Q: What does r²SCAN with HSE06 band edges give for C on La's site in rhombohedral LaAlO3 (R-3c) (remark: r2SCAN misplaces the host's 4f levels; a charge may not be stable; an unsure finite-size correction; the host's gap may be too narrow; this method missed its lab check)?
A: The transition level above valence band (-2/-3) is 5.22 eV and the transition level below conduction band (-2/-3) is 0.09 eV.

Task: estimate the PBEsol on HSE06 geometries result for the point defect Ir_Si in 4H-silicon carbide (4H polytype, charge -1, spin 1, on the hexagonal site of Si, about Cs symmetry, nucleus: Ir with 4 C at 2.01 to 2.08 Å, part of the defect and with the most spin) (remark: transition-metal guests' couplings missed their lab check; the ground state is unsure; much of the isotropic part may be the PAW potential's error; the PAW potential made test molecules' isotropic parts too large; the orbital term is left out, and may be large; the isotropic part lacks core polarization).
Answer: isotropic ¹⁹³Ir hyperfine coupling a -10.2 MHz

Q: What does HSE06-D3(BJ)//r²SCAN+rVV10 give for the ligand transfer F* + HCOOH → HCOO* + HF, which hands HCOO to a top Al atom (originally bonded to 2 O and 2 F) on F-covered amorphous Al2O3 (7.2 F atoms/nm²) (cell area 1.11 nm²) (remark: not checked against measurements; one patch of a glass that a learned potential made; the surface is metastable, as it has a lower form)?
A: The adsorption energy before reaction (negative if bound) is -1.00 eV and the reaction energy (from the separated reactants to the separated products, in the surface's lowest form found) is -0.33 eV.

Task: estimate the HSE06 on r²SCAN geometries result for an O atom (bonded to 3 In; 3.37 Å from the defect) at an O vacancy holding one H (charge +1; as H on metal; the missing O was bonded to 4 In; nearest metals In at 2.0 Å, In at 2.4 Å, In at 2.5 Å, In at 2.6 Å and In at 3.4 Å) in amorphous In2O3 (remark: such values missed their lab check; a learned potential made the glass).
Answer: quadrupole coupling C_Q of ¹⁷O 4.29 MHz

Task: estimate the r²SCAN+rVV10 result for the reaction Si-O + HBr → Si-Br + H-O of one molecule with one Si-O bond in Si40O70 model of amorphous SiOₓ with x = 1.75 (at one 1.63 Å bond picked as typical, with the attacked Si bonded to 3 O and 1 Si, and the leaving O to 2 Si at an angle of 147° to the bond, with the molecule beside it, before it reacts) (remark: the glass is a bond-switching model).
Answer: distance from the attacked Si to the leaving O 1.63 Å, distance from the attacked Si to the molecule's Br 3.15 Å, distance from the molecule's Br to the transferred H 1.43 Å and distance from the leaving O to the transferred H 3.78 Å

Task: estimate the r²SCAN ΔSCF on r²SCAN+rVV10 geometries result for a surface Mo atom (bonded to 10 Mo, and to Cl of the adsorbate; 0.1 Å above the adsorbate-free surface's top heavy atom; one of 2 alike) beside intact adsorbed SiMeCl3 on bare Mo(110) (coverage 0.89 per nm²) (remark: its lab check passed, but had no case like this; at best metastable, as a reacted form is lower).
Answer: core-level Mo 3d5/2 binding energy (from the Fermi level, calibrated to one measured line) 227.74 eV, core-level Mo 3d5/2 binding-energy shift (relative to the substrate's own line) -0.16 eV, initial-state part of the Mo 3d5/2 shift (relative to the substrate's own line) -0.01 eV and final-state (screening) part of the Mo 3d5/2 shift (relative to the substrate's own line) -0.15 eV

Task: estimate the r2SCAN result for a nearest-neighbor Mg_In–O_P pair in ZB indium phosphide (charge 0, C3v symmetry, atom: the defect's O, with 1 Mg and 3 In as neighbours).
Answer: on-site force constant (stiffest axis, with all other atoms held) 6.38 eV/Å², on-site force constant (middle axis, with all other atoms held) 4.22 eV/Å² and on-site force constant (softest axis, with all other atoms held) 4.10 eV/Å²

Q: What does r²SCAN on r²SCAN+rVV10 geometries give for reacted acetone (turned into C4H9O (with CH3 from the slab, on Si)) on amorphous SiO2 bearing 2.1 trimethylsiloxy (OSiMe3) groups and 2.1 OH per nm² (θ = 0.69 nm⁻²) (remark: one small patch, and a learned potential made the glass; the surface is metastable, as it has a lower form; other products may be lower)?
A: The shift of the vacuum level by the adsorbate (relative to the adsorbate-free surface) is 0.01 eV.

Q: What does r2SCAN give for interstitial O at the coincidence interface of tetragonal MoSi2(110) with β-Si3N4(0001) (one solute atom per 0.53 nm², matched at 3:1 surface cells, rotated by 29.9°, Si3N4 strained by 3.1% and 2.8%) (remark: not checked against measurements; an idealized interface, with no sites tried inside the Si3N4; the fracture surfaces are metastable; holds only for this coverage, as the guest rebuilds the face; includes a transfer of charge that parted faces wouldn't have)?
A: The free-surface segregation energy from an interstitial site in bulk MoSi2 (negative if bound) (solute on the Si3N4 fracture surface) is -2.31 eV.

Task: estimate the r²SCAN molecular dynamics result for the recoil ejection of HfF from the surface of hydroxylated monoclinic HfO2(001), with 7.6 bridging OH per nm², then modified (added HF: 0.9 per nm²) (kick along the outward normal to the group HfF as a whole, which has 6 Hf-O bonds to the surface and whose Hf lies 1.90 Å below the highest atom, 1.06 nm² cell at 0 K, one trajectory after a recoil of 18.02 eV) (remark: may be off, as the trajectory didn't conserve energy well).
Answer: gain in potential energy (at 13.3 fs) 1.45 eV, gain in potential energy (at 25.3 fs) 2.82 eV, gain in potential energy (at 40.3 fs) 4.42 eV, gain in potential energy (at 55.3 fs) 6.15 eV, gain in potential energy (at 73.3 fs) 7.87 eV and gain in potential energy (at 93.53 fs) 8.82 eV

Q: What does r²SCAN ΔSCF on r²SCAN+rVV10 geometries give for a C atom (in C12H30N3Ti; bonded to 2 H, N and C; one of 6 alike) of the adsorbed product of the step O-H* + Ti(NEt2)4 → O-Ti(NEt2)3* + HNEt2 on hydroxylated anatase TiO2(001), with 4.7 terminal OH per nm² (coverage 0.78 per nm²) (remark: not checked against measurements; the real surface's full reconstruction is left out; the product may have lower forms)?
A: The core-level C 1s binding-energy shift (relative to C bonded to 2 H, N and C in gaseous Ti(NEt2)4) is -0.03 eV, the initial-state part of the C 1s shift (relative to C bonded to 2 H, N and C in gaseous Ti(NEt2)4) is 0.69 eV and the final-state (screening) part of the C 1s shift (relative to C bonded to 2 H, N and C in gaseous Ti(NEt2)4) is -0.72 eV.

Q: What does HISS give for interstitial Cl in amorphous In-Ga-Zn oxide (In:Ga:Zn = 5:1:6) (at a site where it rests at charge -1 as a chloride ion, with Cl bonded to Zn at 2.34 Å, Zn at 2.43 Å, Zn at 2.51 Å, Fermi level at the conduction band minimum, against ½Cl2) (remark: a learned potential made the glass; not checked against measurements; one site in one model; includes a lasting rearrangement of the glass)?
A: The formation energy (charge -1) is -1.21 eV.

Task: estimate the RPBE//r²SCAN+rVV10 result for the reaction In(SCH3)3* → In vacancy + In(SCH3)3(g) at a top In atom (originally bonded to 6 F) on InF3(01-12) facet (cell area 1.17 nm²) (remark: not checked against measurements; a state may be metastable).
Answer: desorption energy of the etch product 1.48 eV

Q: What does transition-state theory on r²SCAN+rVV10 give for the reaction PH2C(CH3)3(g) → PHC(CH3)3* + H* (dissociative adsorption; PHC(CH3)3 goes to the Ge rest atom and H to the Ge adatom) at an adatom and the nearest rest atom (bare Ge and bare Ge) on clean (111) surface of germanium in its 2×2 adatom reconstruction (surface supercell of 1.66 nm²) (remark: this method missed its lab check on barriers)?
A: The log10 of the rate constant of crossing the barrier in s⁻¹ (from the adsorbed state, 300 °C) is 9.7, the log10 of the rate constant of crossing the barrier in s⁻¹ (from the adsorbed state, 400 °C) is 10.2 and the log10 of the rate constant of crossing the barrier in s⁻¹ (from the adsorbed state, 500 °C) is 10.5.

Task: estimate the r²SCAN+rVV10 result for the reaction Si-H* + Ta(NtBu)(NEt2)3 → Si-Ta(NtBu)(NEt2)2* + HNEt2 (ligand exchange on a hydrogen-ended surface) on H-saturated Si(100)-2×1 (two H per dimer, one on each Si) (simulation cell of area 1.18 nm²) (remark: crowded by its periodic images).
Answer: change in the cell's outward dipole (at the transition state, from the surface before the step) 0.99 e Å, Hirshfeld charge of the reacting Si atom (at the transition state) -0.04 e, Hirshfeld charge of the reacting H atom (at the transition state) 0.00 e, Hirshfeld charge of the reacting Ta atom (at the transition state) 0.86 e and Hirshfeld charge of the reacting N atom (at the transition state) -0.16 e

Q: What does RPBE on rescaled r²SCAN geometries give for an unsupported nanowire of diameter 0.62 nm with its axis along [100], made of zirconium trialuminide (I4/mmm, tetragonal) (D023, Al5Zr2 per 7-atom repeat) (remark: not checked against measurements)?
A: The excess energy over the bulk crystal (0 K, surplus atoms referred to Zr metal) is 1.263 eV/atom and the excess energy per nominal surface area (0 K, surplus atoms referred to Zr metal) is 1.78 J/m².